Computed values

crystal	case	functional	remark	lowest principal value of the elastic dipole (positive if it expands the crystal) (charge +1, Fermi level at the valence band top) [eV]	middle principal value of the elastic dipole (positive if it expands the crystal) (charge +1, Fermi level at the valence band top) [eV]	highest principal value of the elastic dipole (positive if it expands the crystal) (charge +1, Fermi level at the valence band top) [eV]
m-HfO$_{2}$	defect pair of Sn on the Hf site and Si on the Hf site, most favourable atomic arrangement for each defect charge	HSE06	the supercell may bias an open shell's anisotropy; not checked against measurements	-7.4	6.9	13.1